Calculated properties

compound  symmetry  theory  remark  enthalpy of formation [eV per atom]
HfTaVSi6  P2  SCAN  doubtful: it includes the strain energy of another functional's geometry  -0.41
BiFeO3  R3m  PBE  -  -1.21